First-principles data

| Crystal | Space group | System | Functional | Energy relative to the C2 order with 33% unlike pairs [meV/atom] |
|---|---|---|---|---|
| Se₅Te | C2 | C2-type order, 17% pairs of dissimilar atoms | PBE+D3(BJ) | 2.848 |